Computed values

compound, system, theory, shortest distance from the molecule's N to the surface's Cl [Å], Bader net charge of the adsorbate [e]
β-phase Si3N4 (0001) facet with areal densities [Cl] = 6.0 nm⁻² and [NH] = 6.0 nm⁻², "(dimethylamino)trimethylsilane adsorbed, A = 1.50 nm² per cell", r2SCAN+rVV10, 3.10, 0.01